YScGa2O6 [P-3] by SCAN (remark: doubtful: it includes the strain energy of another functional's geometry) -> energy of mixing from YGaO3 and ScGaO3 in the P63cm structure -1.945 meV/atom